Relaxed structures from a DFT study of these cases:
- an O vacancy with 2 N in place of 2 O beside it near the interface of amorphous HfO2 on amorphous SiO2
- an O vacancy near the interface of amorphous HfO2 on amorphous SiO2

They can include metastable forms and reference structures, such as a clean host or a free molecule. Learned potentials proposed many of the starting structures, and made any amorphous part.

A periodic cell (Hf40N2O147Si35), relaxed in r2SCAN:
224
Lattice="11 0 0 0 11 0 0 0 24.3671" pbc="T T T"
O 6.941 3.628 0.12
Hf 8.003 7.348 0.145
Si 7.925 2.323 0.194
Hf 3.301 10.781 0.186
O 1.151 3.285 0.519
O 0.73 8.767 0.579
Hf 4.291 7.616 0.852
O 6.995 1.206 0.969
O 9.259 2.764 1.041
Hf 10.554 4.607 1.129
O 1.643 0.291 1.242
O 6.202 8.045 1.224
O 8.672 5.728 1.349
Hf 10.83 10.444 1.444
O 8.952 8.615 1.491
Hf 7.243 10.045 1.53
O 4.025 0.896 1.795
O 3.462 9.308 1.852
O 8.981 0.095 2.041
Hf 2.282 2.148 1.971
O 0.536 5.93 2.297
O 3.394 6.714 2.424
O 4.134 3.374 2.466
Hf 5.623 1.944 2.693
O 0.109 1.394 2.855
O 7.341 2.978 2.971
O 0.177 9.116 3.03
O 5.83 10.79 2.977
Hf 9.187 1.871 3.1
Hf 7.831 4.972 3.064
O 9.759 4.111 3.176
Hf 1.613 7.634 3.233
O 1.488 3.498 3.295
O 7.532 9.162 3.394
O 5.922 5.496 3.531
Hf 9.315 8.286 3.545
Hf 3.751 10.461 3.487
Hf 3.967 5.091 3.623
O 2.527 1.015 3.759
O 8.293 6.608 4.161
Hf 0.325 4.992 4.288
O 8.187 0.59 4.448
O 2.8 8.744 4.438
O 10.958 7.134 4.547
O 5.273 1.677 4.632
O 2.17 5.969 4.551
Hf 1.087 1.986 4.83
Hf 6.684 10.108 4.93
O 9.959 2.349 5.14
O 3.794 3.864 5.255
O 4.681 10.154 5.26
O 7.489 4.376 5.359
O 0.263 0.157 5.452
O 4.469 6.254 5.531
O 6.177 8.158 5.465
O 9.258 9.043 5.473
Hf 6.574 6.205 5.677
O 1.217 3.84 5.753
O 10.063 5.227 5.899
Hf 9.287 0.295 6.103
Hf 4.178 8.283 6.099
Hf 4.334 2.208 6.32
O 2.389 1.374 6.355
Hf 8.943 3.646 6.42
Hf 10.086 7.283 6.422
Hf 2.687 5.114 6.545
O 7.407 10.582 6.803
O 8.153 6.745 6.969
O 8.391 1.837 7.127
O 0.401 8.65 7.136
Hf 1.323 10.722 7.098
O 2.793 9.405 7.297
O 5.906 2.869 7.504
O 0.913 6.03 7.535
O 4.811 0.63 7.625
O 3.298 6.857 7.61
O 10.468 0.081 7.908
O 3.368 3.681 7.86
O 5.929 5.787 7.941
O 5.088 8.738 7.885
Hf 6.792 1.013 8.19
O 0.58 3.231 8.264
O 8.981 4.232 8.415
Hf 1.669 7.805 8.471
O 2.247 0.406 8.862
Hf 7.83 6.098 8.889
Hf 4.063 10.237 8.893
O 9.81 6.767 9.074
Hf 5.151 3.956 9.177
Hf 0.04 4.862 9.192
Hf 4.841 7.222 9.322
Hf 1.99 2.414 9.379
O 6.154 10.497 9.52
O 8.593 1.106 9.565
O 6.942 7.672 9.684
O 3.2 8.462 9.703
O 0.459 9.197 9.789
Hf 10.292 10.973 9.851
O 6.336 2.25 9.996
O 3.934 2.532 10.106
O 6.988 4.63 10.055
O 1.131 6.552 10.091
Hf 8.279 3.04 10.232
N 4.062 5.522 10.208
O 0.363 1.502 10.524
N 1.464 3.96 10.734
O 9.833 4.212 10.793
Hf 10.435 7.739 10.785
O 9.121 9.453 10.766
Hf 7.091 9.375 10.87
O 4.045 10.704 11.134
O 5.174 8.393 11.209
Hf 2.467 5.633 11.436
Hf 4.975 1.537 11.552
O 8.821 6.754 11.613
O 7.021 0.15 11.965
Hf 0.053 3.043 12.022
O 8.81 2.212 12.135
Si 4.208 9.37 12.07
O 0.527 7.15 12.432
O 3.384 1.965 12.627
O 2.892 8.751 12.763
Si 7.569 1.399 12.884
O 6.266 2.358 12.854
O 7.213 8.277 12.868
Si 8.339 7.078 13.097
O 0.734 1.634 13.222
O 3.308 6.045 13.228
O 0.764 4.303 13.426
O 5.155 9.797 13.367
Si 2.256 1.499 13.679
O 9.512 7.83 13.924
O 7.725 5.878 13.986
Si 0.099 7.48 13.967
O 2.454 10.938 13.966
Si 6.155 8.729 14.075
Si 2.336 9.383 14.18
O 7.948 0.871 14.366
O 5.365 7.383 14.428
O 0.857 8.819 14.439
Si 4.266 6.146 14.497
O 9.556 4.21 14.745
O 4.994 4.705 14.678
Si 0.135 4.664 14.864
O 0.321 6.273 15.01
O 2.554 2.295 15.051
O 7.143 9.438 15.139
Si 8.224 4.973 15.257
O 3.212 9.081 15.498
Si 7.857 10.849 15.611
O 7.121 3.923 15.808
O 3.551 6.403 15.946
Si 5.504 3.915 15.998
O 4.909 2.416 16.177
O 0.651 3.999 16.232
O 9.34 10.79 16.27
Si 3.367 1.964 16.399
O 8.646 5.962 16.469
O 3.207 0.415 16.779
O 6.925 0.308 16.851
O 0.355 1.4 16.903
Si 3.431 9.839 16.906
Si 0.957 2.865 17.344
O 4.948 4.689 17.328
O 4.957 9.658 17.323
Si 4.321 6.191 17.36
Si 10.073 0.588 17.488
O 2.561 2.781 17.549
O 5.637 7.118 17.528
Si 6.264 10.32 17.944
O 2.528 9.14 18.043
Si 8.932 5.803 18.052
O 9.153 1.714 18.238
O 7.172 9.038 18.374
O 8.854 4.258 18.475
O 10.322 6.506 18.463
O 3.305 6.603 18.548
Si 6.602 7.558 18.744
O 10.449 10.527 18.652
O 0.25 3.234 18.758
O 7.812 6.545 18.906
Si 9.672 3.016 19.073
Si 2.665 7.977 19.163
O 5.954 0.174 19.27
O 1.228 7.664 19.743
Si 10.706 7.215 19.868
Si 9.853 10.156 20.118
O 5.88 7.454 20.177
O 9.842 8.546 20.221
O 8.359 10.724 20.334
O 3.566 8.514 20.413
Si 6.911 0.393 20.548
O 9.454 2.86 20.672
O 7.018 1.98 20.787
O 10.508 6.145 21.076
Si 4.664 7.621 21.214
O 10.773 10.867 21.244
Si 8.146 2.779 21.623
O 3.925 6.245 21.641
O 6.203 10.726 21.827
O 7.617 4.251 22.011
O 5.328 8.358 22.514
O 0.9 1.88 22.569
Si 10.623 6.575 22.643
O 0.959 7.552 22.63
Si 0.333 0.346 22.673
O 2.486 4.132 22.7
O 5.078 4.187 22.748
Si 3.774 5.147 22.844
O 8.381 1.975 23.028
Si 6.113 9.69 23.035
O 1.65 10.315 22.953
O 9.337 7.404 23.096
Si 6.57 4.587 23.214
Si 1.89 2.823 23.457
O 6.685 6.111 23.648
Si 1.51 8.724 23.561
O 10.764 5.339 23.683
O 7.503 9.364 23.799
O 10.388 0.077 23.927
O 3.109 8.666 23.853
O 3.041 1.842 24.066
O 3.779 5.96 24.23
O 5.257 10.334 24.258

A periodic cell (Hf40N2O147Si35, charge -1, net moment 1 μB), relaxed in r2SCAN:
224
Lattice="11 0 0 0 11 0 0 0 24.3671" pbc="T T T"
O 7.002 3.715 0.054
Si 7.957 2.397 0.182
Hf 8.047 7.361 0.17
Hf 3.317 10.801 0.194
O 1.218 3.259 0.548
O 0.778 8.768 0.564
O 6.98 1.288 0.915
Hf 4.328 7.641 0.893
O 9.279 2.826 1.061
O 1.642 0.29 1.204
Hf 10.595 4.625 1.157
O 6.249 8.016 1.222
O 9.035 8.732 1.408
Hf 10.804 10.452 1.388
O 8.729 5.839 1.494
Hf 7.246 10.099 1.483
O 3.964 0.926 1.854
O 3.429 9.303 1.882
O 8.969 0.17 1.962
Hf 2.184 2.096 2.08
O 0.668 5.875 2.273
O 4.16 3.417 2.508
O 3.459 6.736 2.459
Hf 5.635 1.984 2.678
O 0.133 1.358 2.798
O 5.821 10.806 2.914
O 7.365 3.033 2.971
O 0.208 9.173 2.995
Hf 9.235 1.901 3.103
O 9.828 4.13 3.219
Hf 7.917 4.983 3.249
Hf 1.649 7.667 3.213
O 7.538 9.154 3.305
O 1.476 3.434 3.411
Hf 9.345 8.31 3.417
Hf 3.731 10.477 3.503
O 6 5.539 3.639
Hf 4.037 5.119 3.668
O 2.501 0.995 3.906
Hf 0.411 5.007 4.326
O 8.365 6.7 4.333
O 8.181 0.612 4.357
O 10.942 7.134 4.392
O 2.77 8.772 4.475
O 5.317 1.681 4.599
O 2.217 6.004 4.564
Hf 6.674 10.125 4.848
Hf 1.154 1.993 5.054
O 10.039 2.318 5.133
O 4.683 10.192 5.231
O 3.907 3.901 5.289
O 9.288 9.118 5.309
O 7.691 4.456 5.429
O 6.161 8.194 5.457
O 4.496 6.317 5.582
O 0.318 0.168 5.709
Hf 6.578 6.245 5.725
O 1.317 3.916 5.806
O 10.201 5.33 5.999
Hf 9.233 0.325 6.066
Hf 9.87 7.33 6.224
Hf 4.145 8.387 6.155
Hf 4.453 2.209 6.336
O 2.446 1.655 6.618
Hf 9.152 3.62 6.587
Hf 2.798 5.178 6.585
O 7.317 10.655 6.683
O 8.427 1.832 7.128
O 8.083 6.834 7.067
O 0.497 8.109 7.107
Hf 0.857 10.156 7.309
O 2.793 9.686 7.425
O 4.903 0.569 7.539
O 5.975 2.866 7.505
O 3.279 7.002 7.55
O 9.823 10.342 7.778
O 0.009 3.106 7.895
O 3.476 3.734 7.896
O 5.137 8.773 7.903
O 1.269 5.586 7.961
O 5.862 5.807 8.075
Hf 6.806 1.005 8.203
O 8.81 4.289 8.443
Hf 1.844 2.344 8.596
O 0.879 0.55 8.761
Hf 1.697 7.475 8.767
Hf 7.848 6.072 8.975
Hf 4.08 10.396 9.001
Hf 5.21 3.999 9.196
Hf 10.874 4.639 9.204
O 9.834 6.554 9.239
Hf 4.938 7.41 9.303
O 3.37 1.321 9.483
O 8.46 1.153 9.629
O 0.46 9.004 9.588
O 6.151 10.471 9.561
O 3.233 8.464 9.71
O 6.948 7.642 9.793
Hf 10.102 10.864 9.773
O 6.022 2.218 9.987
O 6.942 4.662 10.184
N 1.34 3.548 10.259
O 1.139 6.346 10.438
Hf 7.982 2.928 10.596
O 9.092 9.303 10.677
O 9.782 3.792 10.892
N 4.04 3.909 10.887
Hf 10.446 7.704 10.874
Hf 7.077 9.393 10.984
O 3.953 10.673 11.223
O 10.736 0.924 11.256
O 5.147 8.385 11.286
Hf 4.151 1.898 11.358
Hf 2.488 5.042 11.511
Hf 0.233 2.7 11.846
O 8.951 6.688 11.836
Si 4.194 9.391 12.171
O 7.301 10.935 12.16
O 2.363 1.925 12.359
O 7.835 2.471 12.462
O 0.398 7.771 12.575
O 5.393 1.655 12.874
Si 6.94 1.236 13.04
O 0.99 4.4 13.007
O 7.261 8.25 12.973
O 2.901 8.818 12.957
O 3.393 5.976 13.069
Si 8.384 7.077 13.275
O 5.203 9.788 13.417
Si 1.805 1.49 13.845
O 0.313 2.055 13.809
O 1.843 10.911 14.032
O 7.683 5.873 14.091
Si 0.069 7.564 14.129
Si 6.153 8.704 14.134
O 9.62 4.19 14.348
O 9.461 7.785 14.264
Si 2.261 9.409 14.335
Si 4.285 6.095 14.389
O 5.347 7.347 14.403
Si 0.226 4.548 14.479
O 7.362 0.948 14.581
O 5.031 4.661 14.624
O 0.412 6.131 14.755
O 2.79 2.17 14.918
O 0.963 8.649 14.909
Si 8.357 4.835 15.144
O 7.036 9.404 15.3
O 3.355 9.361 15.528
O 7.201 3.857 15.749
Si 7.629 10.882 15.738
O 3.501 6.363 15.809
O 0.682 3.891 15.889
Si 5.585 3.936 15.966
O 9.184 10.934 16.231
O 4.963 2.465 16.256
Si 3.417 2.015 16.389
O 8.981 5.639 16.403
O 0.326 1.41 16.871
O 3.173 0.536 16.959
Si 3.369 9.953 17.023
O 6.809 0.294 17.066
Si 0.915 2.924 17.152
O 5.045 4.8 17.25
Si 4.274 6.237 17.231
Si 10.004 0.645 17.444
O 2.519 2.924 17.392
O 5.502 7.277 17.427
O 4.793 9.737 17.686
Si 8.973 5.753 18.002
O 2.357 9.136 17.984
O 9.152 1.789 18.243
Si 6.157 10.361 18.188
O 3.212 6.591 18.402
O 0.203 3.41 18.532
O 10.31 6.502 18.5
O 7.758 6.604 18.541
O 7.056 9.068 18.566
O 10.352 10.551 18.593
O 8.759 4.312 18.683
Si 6.506 7.546 18.662
Si 9.702 3.08 19.065
Si 2.62 7.959 19.075
O 5.922 0.243 19.504
O 1.242 7.625 19.78
Si 10.705 7.22 19.889
O 5.848 7.194 20.097
Si 9.864 10.187 20.101
O 9.867 8.576 20.216
O 3.62 8.492 20.252
O 8.383 10.748 20.424
Si 6.981 0.5 20.682
O 9.638 2.872 20.681
O 7.172 2.089 20.785
O 10.495 6.165 21.107
Si 4.675 7.615 21.122
O 10.86 10.898 21.171
Si 8.316 2.859 21.625
O 3.876 6.327 21.688
O 7.772 4.335 21.979
O 6.305 10.97 22.04
O 5.382 8.502 22.299
Si 0.395 0.349 22.626
O 0.961 1.889 22.574
O 5.174 4.279 22.638
O 1.023 7.523 22.64
Si 10.66 6.586 22.67
O 2.569 4.141 22.761
Si 3.841 5.183 22.857
O 1.699 10.303 22.926
O 8.499 2.059 23.038
Si 6.137 9.734 23.036
Si 6.664 4.662 23.131
O 9.41 7.45 23.146
Si 1.97 2.807 23.48
O 6.774 6.189 23.552
Si 1.568 8.715 23.553
O 10.772 5.336 23.701
O 3.169 8.662 23.845
O 7.517 9.351 23.786
O 10.421 0.064 23.852
O 3.128 1.788 23.986
O 3.907 5.964 24.262
O 5.281 10.258 24.329

A periodic cell (Hf40N2O147Si35, charge -2), relaxed in r2SCAN:
224
Lattice="11 0 0 0 11 0 0 0 24.3671" pbc="T T T"
O 7.002 3.697 0.036
Si 7.956 2.377 0.174
Hf 8.051 7.334 0.182
Hf 3.325 10.793 0.178
O 1.241 3.227 0.54
O 0.777 8.754 0.557
O 6.975 1.27 0.896
Hf 4.326 7.631 0.89
O 9.279 2.803 1.048
O 1.64 0.281 1.165
Hf 10.586 4.6 1.157
O 6.251 7.993 1.217
O 9.034 8.707 1.41
Hf 10.802 10.443 1.387
O 8.733 5.801 1.481
Hf 7.245 10.084 1.484
O 3.953 0.921 1.841
O 3.442 9.296 1.864
O 8.96 0.153 1.952
Hf 2.164 2.068 2.096
O 0.663 5.846 2.266
O 3.458 6.725 2.448
O 4.152 3.408 2.507
Hf 5.626 1.976 2.677
O 0.122 1.314 2.758
O 5.823 10.8 2.904
O 7.368 3.007 2.962
O 0.212 9.16 2.986
Hf 9.234 1.88 3.109
O 9.829 4.101 3.213
Hf 1.65 7.65 3.216
Hf 7.918 4.963 3.271
O 7.542 9.145 3.304
O 1.453 3.395 3.418
Hf 9.349 8.3 3.428
Hf 3.732 10.46 3.5
O 6.005 5.522 3.632
Hf 4.043 5.112 3.674
O 2.483 0.963 3.903
Hf 0.411 4.986 4.326
O 8.383 6.686 4.313
O 8.196 0.592 4.358
O 10.953 7.121 4.392
O 2.773 8.766 4.448
O 2.217 5.984 4.547
O 5.31 1.68 4.59
Hf 6.677 10.109 4.855
Hf 1.166 1.969 5.088
O 10.055 2.293 5.127
O 4.69 10.183 5.216
O 3.901 3.89 5.28
O 9.306 9.104 5.314
O 7.707 4.446 5.422
O 6.169 8.175 5.446
O 4.499 6.298 5.573
O 0.334 0.146 5.752
O 1.319 3.906 5.805
Hf 6.572 6.229 5.754
O 10.204 5.315 5.993
Hf 9.246 0.295 6.078
Hf 9.892 7.314 6.237
Hf 4.149 8.38 6.165
Hf 4.468 2.217 6.348
O 2.464 1.658 6.622
Hf 9.171 3.599 6.599
Hf 2.797 5.172 6.594
O 7.326 10.637 6.679
O 8.431 1.816 7.116
O 8.091 6.846 7.051
O 0.507 8.078 7.128
O 2.813 9.741 7.383
Hf 0.859 10.11 7.356
O 4.93 0.566 7.516
O 5.991 2.875 7.501
O 3.198 7.037 7.462
O 9.813 10.334 7.8
O 0.003 3.088 7.894
O 3.487 3.712 7.883
O 5.122 8.733 7.899
O 1.264 5.548 7.96
O 5.879 5.8 8.016
Hf 6.814 1.015 8.206
O 8.806 4.277 8.439
Hf 1.849 2.332 8.601
O 0.879 0.539 8.782
Hf 1.718 7.408 8.825
Hf 7.826 6.069 8.95
Hf 4.094 10.378 8.969
Hf 5.195 4.024 9.202
Hf 10.869 4.641 9.213
O 9.801 6.555 9.207
Hf 4.89 7.374 9.363
O 3.379 1.297 9.468
O 6.164 10.454 9.545
O 8.472 1.16 9.626
O 0.47 8.979 9.585
O 3.234 8.503 9.686
O 6.925 7.605 9.818
Hf 10.102 10.876 9.795
O 6.043 2.198 9.972
N 1.379 3.559 10.239
O 6.942 4.659 10.175
O 1.026 6.309 10.443
Hf 7.984 2.928 10.594
O 9.078 9.3 10.662
N 4.096 3.832 10.92
O 9.797 3.781 10.886
Hf 10.429 7.687 10.862
Hf 7.07 9.372 10.964
O 3.963 10.642 11.216
O 10.718 0.951 11.268
O 5.13 8.354 11.305
Hf 4.166 1.849 11.354
Hf 2.633 5.086 11.368
Hf 0.285 2.734 11.843
O 8.944 6.668 11.838
Si 4.183 9.372 12.175
O 7.293 10.908 12.159
O 2.368 1.867 12.35
O 7.822 2.458 12.458
O 0.368 7.798 12.575
O 5.391 1.618 12.892
Si 6.941 1.214 13.033
O 0.952 4.398 13.014
O 3.417 5.963 13.035
O 7.25 8.233 12.965
O 2.886 8.804 12.96
Si 8.373 7.061 13.269
O 5.186 9.768 13.429
Si 1.801 1.465 13.836
O 0.315 2.032 13.803
O 7.669 5.856 14.084
Si 0.047 7.557 14.124
Si 6.147 8.683 14.126
O 1.835 10.89 14.066
O 9.438 7.777 14.268
Si 2.246 9.384 14.341
O 9.601 4.168 14.39
Si 4.283 6.074 14.366
O 5.349 7.324 14.407
Si 0.211 4.542 14.472
O 7.376 0.928 14.576
O 5.025 4.639 14.62
O 0.377 6.128 14.765
O 2.789 2.147 14.91
O 0.949 8.628 14.92
Si 8.338 4.832 15.152
O 7.032 9.381 15.295
O 3.343 9.325 15.536
Si 7.626 10.858 15.728
O 7.189 3.849 15.764
O 3.5 6.347 15.792
O 0.677 3.886 15.89
Si 5.573 3.918 15.962
O 9.179 10.902 16.233
O 4.961 2.444 16.254
Si 3.415 1.994 16.377
O 8.928 5.67 16.409
O 0.322 1.39 16.86
O 3.189 0.515 16.957
Si 3.365 9.931 17.021
O 6.799 0.267 17.056
Si 0.912 2.906 17.137
O 5.02 4.775 17.247
Si 4.276 6.225 17.21
Si 10.005 0.62 17.434
O 2.515 2.897 17.385
O 5.532 7.236 17.407
O 4.787 9.694 17.687
Si 8.961 5.74 18.007
O 2.343 9.14 17.995
O 9.15 1.76 18.237
Si 6.153 10.33 18.176
O 3.224 6.603 18.385
O 0.204 3.38 18.527
O 10.309 6.476 18.499
O 7.764 6.577 18.609
O 7.059 9.041 18.552
O 10.359 10.528 18.585
O 8.76 4.283 18.655
Si 6.507 7.521 18.661
Si 9.701 3.055 19.052
Si 2.615 7.954 19.073
O 5.919 0.21 19.495
O 1.242 7.594 19.772
Si 10.704 7.196 19.888
O 5.819 7.186 20.085
Si 9.867 10.167 20.092
O 9.873 8.556 20.21
O 3.602 8.488 20.261
O 8.382 10.722 20.405
Si 6.981 0.473 20.67
O 9.631 2.855 20.668
O 7.17 2.062 20.77
O 10.493 6.144 21.107
Si 4.66 7.605 21.122
O 10.854 10.886 21.161
Si 8.309 2.838 21.613
O 3.863 6.312 21.68
O 7.762 4.314 21.959
O 6.311 10.943 22.03
O 5.382 8.483 22.293
Si 0.39 0.33 22.622
O 0.951 1.871 22.568
O 5.172 4.269 22.625
O 1.022 7.502 22.637
O 2.568 4.122 22.75
Si 10.662 6.562 22.673
Si 3.836 5.168 22.852
O 1.691 10.28 22.908
O 8.495 2.041 23.024
Si 6.145 9.711 23.034
Si 6.663 4.648 23.12
O 9.411 7.424 23.149
Si 1.981 2.778 23.468
O 6.779 6.174 23.538
Si 1.567 8.699 23.548
O 10.777 5.307 23.695
O 10.411 0.039 23.841
O 3.169 8.647 23.831
O 7.522 9.326 23.78
O 3.154 1.749 23.909
O 3.905 5.951 24.252
O 5.287 10.237 24.321

A periodic cell (Hf40N2O147Si35, charge -4), relaxed in r2SCAN:
224
Lattice="11 0 0 0 11 0 0 0 24.3671" pbc="T T T"
O 7.004 3.674 0.007
Si 7.965 2.363 0.177
Hf 8.073 7.309 0.232
Hf 3.353 10.809 0.19
O 1.316 3.211 0.528
O 0.811 8.799 0.572
O 7.002 1.249 0.894
Hf 4.325 7.63 0.899
O 9.295 2.767 1.036
O 1.658 0.353 1.151
Hf 10.575 4.577 1.17
O 6.252 7.984 1.189
O 8.75 5.726 1.417
O 9.034 8.709 1.397
Hf 10.848 10.482 1.415
Hf 7.27 10.082 1.484
O 3.99 0.945 1.817
O 3.516 9.331 1.824
O 8.996 0.146 1.983
Hf 2.242 2.129 2.124
O 0.624 5.899 2.193
O 3.455 6.713 2.437
O 4.172 3.404 2.511
Hf 5.653 1.977 2.712
O 0.145 1.385 2.831
O 7.373 3.041 2.932
O 5.836 10.812 2.915
O 0.216 9.236 3.013
Hf 9.222 1.904 3.127
O 9.833 4.07 3.235
Hf 1.601 7.581 3.22
Hf 7.959 5.005 3.301
O 7.515 9.12 3.277
O 1.536 3.484 3.392
Hf 9.382 8.388 3.461
Hf 3.727 10.451 3.507
O 6.021 5.525 3.606
Hf 4.069 5.126 3.697
O 2.512 0.985 3.901
Hf 0.43 5.064 4.271
O 8.146 0.62 4.351
O 8.382 6.715 4.405
O 10.94 7.163 4.389
O 2.806 8.784 4.42
O 5.318 1.716 4.618
O 2.277 5.995 4.597
Hf 6.695 10.093 4.849
Hf 1.11 2.026 5.009
O 9.984 2.263 5.167
O 4.708 10.195 5.216
O 3.89 3.891 5.287
O 9.185 9.192 5.367
O 7.693 4.426 5.454
O 6.178 8.187 5.459
O 4.543 6.3 5.571
O 0.292 0.159 5.691
O 1.296 3.88 5.819
Hf 6.609 6.233 5.764
O 10.186 5.302 6.009
Hf 9.208 0.331 6.072
Hf 4.152 8.367 6.116
Hf 9.851 7.322 6.162
Hf 4.415 2.22 6.357
O 2.409 1.632 6.6
Hf 9.175 3.618 6.604
Hf 2.732 5.178 6.551
O 7.279 10.675 6.702
O 8.39 1.842 7.148
O 8.104 6.835 7.1
O 0.443 8.13 7.138
Hf 0.841 10.158 7.281
O 3.112 7.063 7.383
O 2.78 9.746 7.352
O 4.886 0.562 7.516
O 5.935 2.868 7.562
O 9.806 10.393 7.805
O 3.445 3.669 7.863
O 5.08 8.741 7.886
O 10.989 3.086 7.951
O 1.232 5.552 7.994
O 5.902 5.824 7.987
Hf 6.776 1.01 8.186
O 8.79 4.246 8.496
Hf 1.839 2.328 8.566
O 0.885 0.521 8.77
Hf 1.674 7.438 8.771
Hf 4.045 10.334 8.923
Hf 7.805 6.041 8.952
Hf 5.097 4.056 9.212
Hf 10.87 4.645 9.249
O 9.772 6.51 9.319
Hf 4.896 7.34 9.368
O 3.35 1.273 9.473
O 0.429 8.981 9.631
O 6.118 10.464 9.562
O 8.404 1.148 9.657
O 3.196 8.493 9.661
Hf 10.106 10.852 9.781
N 3.891 5.678 9.921
O 6.94 7.589 9.861
O 5.913 2.247 10.093
O 6.874 4.642 10.187
N 1.396 3.547 10.275
O 1.064 6.326 10.459
Hf 7.97 2.945 10.566
O 9.07 9.296 10.692
O 9.786 3.764 10.932
Hf 10.437 7.67 10.891
Hf 7.058 9.377 10.94
O 10.73 0.96 11.238
Hf 4.189 1.798 11.3
Hf 2.681 4.99 11.312
O 5.127 8.391 11.313
O 3.873 10.64 11.252
Hf 0.279 2.725 11.869
O 8.968 6.655 11.928
Si 4.157 9.367 12.185
O 7.242 10.888 12.19
O 2.422 1.994 12.369
O 7.803 2.45 12.441
O 0.362 7.81 12.621
O 5.36 1.634 12.894
Si 6.915 1.222 13.022
O 3.447 5.815 13.046
O 7.233 8.237 12.985
O 2.896 8.719 12.988
O 0.869 4.372 13.097
Si 8.367 7.087 13.323
O 5.138 9.773 13.462
Si 1.866 1.486 13.826
O 0.34 1.91 13.799
O 2.061 10.911 14.022
Si 6.115 8.684 14.122
O 7.658 5.89 14.159
Si 0.027 7.607 14.162
O 9.419 7.828 14.325
Si 2.28 9.374 14.344
Si 4.292 6.032 14.367
O 5.321 7.316 14.394
O 9.577 4.179 14.495
Si 0.178 4.593 14.536
O 7.346 0.948 14.579
O 5.073 4.629 14.679
O 0.353 6.181 14.833
O 2.788 2.206 14.941
O 0.924 8.719 14.924
Si 8.319 4.868 15.228
O 6.995 9.387 15.3
O 3.335 9.255 15.579
Si 7.591 10.866 15.72
O 3.505 6.319 15.796
O 0.675 3.906 15.933
O 7.198 3.871 15.871
Si 5.579 3.92 16.035
O 9.143 10.91 16.24
O 4.965 2.444 16.313
Si 3.415 1.998 16.395
O 8.906 5.734 16.466
O 3.201 0.499 16.923
O 0.304 1.389 16.86
O 6.757 0.27 17.047
Si 3.355 9.918 17.037
Si 0.905 2.897 17.154
Si 4.283 6.239 17.215
O 4.991 4.772 17.308
Si 9.983 0.623 17.434
O 2.505 2.866 17.424
O 5.573 7.216 17.379
O 4.767 9.673 17.727
O 2.315 9.181 18.033
Si 8.966 5.762 18.061
O 9.135 1.77 18.233
Si 6.141 10.329 18.18
O 3.241 6.665 18.379
O 0.203 3.363 18.548
O 10.321 6.488 18.532
O 7.062 9.044 18.535
O 10.351 10.534 18.581
O 8.769 4.29 18.673
O 7.774 6.589 18.69
Si 6.508 7.526 18.663
Si 9.697 3.05 19.066
Si 2.615 7.99 19.1
O 5.918 0.216 19.492
O 1.252 7.595 19.794
Si 10.714 7.204 19.927
O 5.777 7.205 20.059
Si 9.874 10.181 20.1
O 9.885 8.57 20.222
O 3.592 8.524 20.288
O 8.381 10.726 20.381
Si 6.984 0.477 20.669
O 9.635 2.839 20.673
O 7.177 2.066 20.755
O 10.505 6.146 21.127
Si 4.65 7.622 21.137
O 10.853 10.909 21.158
Si 8.312 2.833 21.622
O 3.857 6.319 21.664
O 7.777 4.314 21.946
O 6.325 10.937 22.019
O 5.406 8.489 22.279
Si 0.401 0.334 22.633
O 0.964 1.872 22.559
O 5.193 4.286 22.588
O 2.596 4.108 22.714
Si 10.686 6.534 22.71
O 1.025 7.508 22.657
Si 3.847 5.166 22.838
O 1.692 10.275 22.885
O 8.495 2.024 23.016
Si 6.171 9.709 23.038
Si 6.679 4.654 23.114
O 9.429 7.384 23.183
Si 2.024 2.76 23.453
O 6.796 6.177 23.523
Si 1.581 8.712 23.557
O 10.84 5.253 23.67
O 10.417 0.046 23.843
O 3.216 1.721 23.805
O 3.186 8.644 23.813
O 7.548 9.321 23.764
O 3.915 5.947 24.233
O 5.312 10.254 24.301
